First-principles data

PbAs2O6 in P63/mcm, no. 193 was studied in r²SCAN, where its electron DOS mass mde equals 0.38 m_0, its NC (300 K) equals 5.9e+18 cm^-3, its energy difference between the first and second conduction bands equals 0.98 eV, its hole effective mass equals 0.70 m_0, its mdh* equals 1.2 m_0 and its 300 K effective density of valence-band states NV equals 3.1e+19 cm^-3.
Nb2CoLaN4 in Cmcm, no. 63 was studied in r²SCAN, where its ħω_p equals 1.58 eV, its rms electron group velocity at EF equals 2.54 ×10⁵ m/s, its ρ0 × λ equals 54.8 ×10⁻¹⁶ Ω m², its plasma frequency along the direction where it is lowest equals 0.46 eV, its maximum Drude plasma frequency equals 2.48 eV and its ρ × λ (best axis) equals 24.3 ×10⁻¹⁶ Ω m².
Within r²SCAN, GaCr3N in P-4m2, no. 115 is found to have a logarithmic volume derivative of the magnetic moment of 1.09 and a K of 128 GPa.
Within r2SCAN shifted to the HSE06 gap + SOC, BiLa2H3 in C2/m, no. 12 is found to have a refractive index at 589 nm for light polarized at 14° to a of 3.19, a refractive index at 589 nm for light polarized along b of 3.19 and an index of refraction at 589 nm for light polarized 39° from the c-axis of 3.66.
Within r2SCAN+U+rVV10, MnAgCsCl4 in P21/m, no. 11 is found to have an effective electron mass at 7° to the a* axis of 0.45 m_0, an electron effective mass along [010] of 0.46 m_0 and a me* at 7° from c of 0.52 m_0.
Within r2SCAN+rVV10, Li2Pb2WO6 in P-3 is found to have an E_f of -1.94 eV atom⁻¹.
Within r²SCAN, Rb5Hg2F12 in C2/m is found to have a mean Bader basin volume V_Bader of Rb of 25.6 Å^3, a mean Bader basin volume V_Bader of Hg of 18.1 Å^3 and a mean Bader basin volume V_Bader of F of 16.5 Å^3.
Pb5SnBr12 in C2/m was studied in r2SCAN+rVV10 shifted to the HSE06 gap, where its energy at which direct absorption first reaches 1 per micrometre equals 3.47 eV, its calculated absorption onset relative to the band gap equals 0.59 eV, its energy at which direct absorption first reaches 10 per micrometre equals 4.19 eV, its optical absorption coefficient for vertical transitions at a wavelength of 589 nm equals 0.00 per μm and its limiting efficiency of a 0.5-micrometre-thick solar cell based on the direct absorption spectrum equals 2.3 %.
NbMnLaSrO6 in Pc, no. 7 was studied in r2SCAN+U, where its me* equals 4.40 m_0.
Within r²SCAN, Ba2AuGa7 in P-4m2 is found to have a Fermi-level density of states of 0.35 per eV per atom.
Within r²SCAN, Sc(H2PO4)3 (scandium dihydrogen phosphate) in R3c, no. 161 is found to have a cell volume per atom of 11.8 Å^3/atom.
Within r²SCAN, Zn3Pd4Y2 in Cmce, no. 64 is found to have a Fermi-level density of states of 0.38 per eV per atom.